Simulation summary

According to harmonic transition-state theory on r2SCAN+rVV10//rev-vdW-DF2, H<sub>2</sub>O(a) + I(a) → HI(a) + OH(a) on NiSi<sub>2</sub>(111) (Si-terminated) (remark: the same calculation in rev-vdW-DF2 missed its lab check on barriers; no saddle was found on the path) has a log10 of the reverse rate coefficient in s⁻¹ per surface site at 300 °C, for unit coverages of the reacting species of 12.8. At the harmonic transition-state theory on r2SCAN+rVV10//rev-vdW-DF2 level, the conversion of NH<sub>3</sub>* and Br* into NH<sub>2</sub>* and HBr* over the silicon-terminated (10-11) facet of hexagonal MoSi<sub>2</sub> (remark: the same calculation in rev-vdW-DF2 missed its lab check on barriers) shows a log10 of the reverse rate coefficient in s⁻¹ per surface site at 300 °C, for unit coverages of the reacting species of 7.3. At the harmonic transition-state theory on optB88-vdW//rev-vdW-DF2 level, bond scission in adsorbed MoO((CH<sub>3</sub>)<sub>3</sub>CN) yielding the adsorbates MoO and (CH<sub>3</sub>)<sub>3</sub>CN on the Mo(110) facet (remark: the same calculation in rev-vdW-DF2 missed its lab check on barriers; no saddle, and the path may rise further) shows a log10 of the reverse rate coefficient in s⁻¹ per surface site at 300 °C, for unit coverages of the reacting species of 10.5. According to harmonic transition-state theory on optB88-vdW//rev-vdW-DF2, the dissociation of SiH<sub>2</sub>Cl<sub>2</sub>* into SiHCl<sub>2</sub>* and H* on the Si-terminated C54 TiSi<sub>2</sub>(111) surface precovered with 8.8 Br atoms/nm² (slab cell with a surface area of 1.36 nm²) (remark: the same calculation in rev-vdW-DF2 missed its lab check on clean surfaces' barriers; the surface itself rearranges; the layer rearranges into a higher form than its reference, and a lower one may exist; an adsorbed state may be short-lived; the layer has a lower arrangement that the search missed; counts from the reactant's rearranged layer; the top may be too high, as its layer is in a higher form than the reactant's; the search may have missed a lower arrangement of the layer; may include a further rebuilding of the surface; the layer is metastable) has a log10 of the reverse rate coefficient in s⁻¹ per surface site at 300 °C, for unit coverages of the reacting species of -0.2. According to harmonic transition-state theory on optB88-vdW//rev-vdW-DF2, the elementary step CH<sub>3</sub>C* → CH<sub>3</sub>* + C* on NiSi(111) with mixed Ni/Si termination (remark: the same calculation in rev-vdW-DF2 missed its lab check on barriers; the surface itself rearranges) has a log10 of the reverse rate coefficient in s⁻¹ per surface site at 300 °C, for unit coverages of the reacting species of -6.9. At the harmonic transition-state theory on rev-vdW-DF2 level, AlH(CH<sub>3</sub>)<sub>2</sub>(ad) → Al(CH<sub>3</sub>)<sub>2</sub>(ad) + H(ad) on Al/Ni-terminated NiAl(110) precovered with 12.8 × 10¹⁴ Al atoms/cm² (slab cell with a surface area of 0.94 nm²) (remark: this method missed its lab check on clean surfaces' barriers; an adsorbed state may be short-lived; the surface itself rearranges) shows a log10 of the reverse rate coefficient in s⁻¹ per surface site at 300 °C, for unit coverages of the reacting species of 13.0. According to harmonic transition-state theory on r2SCAN+rVV10//rev-vdW-DF2, the splitting of surface-bound Mo(NH<sub>2</sub>)F<sub>4</sub> into surface-bound Mo(NH)F<sub>4</sub> and one hydrogen adatom on the (001) face of beta-Mo<sub>2</sub>N terminated by molybdenum and nitrogen (remark: the same calculation in rev-vdW-DF2 missed its lab check on barriers) has a log10 of the reverse rate coefficient in s⁻¹ per surface site at 300 °C, for unit coverages of the reacting species of 1.2. At the harmonic transition-state theory on RPBE//rev-vdW-DF2 level, C<sub>2</sub>H<sub>6</sub>(ads) → C<sub>2</sub>H<sub>5</sub>(ads) + H(ads) on Si-terminated IrSi(011) (axes b < a < c) shows a log10 of the reverse rate coefficient in s⁻¹ per surface site at 300 °C, for unit coverages of the reacting species of 0.6 and a log10 of the probability of reaction per surface impingement from the gas at 300 °C of -14.0.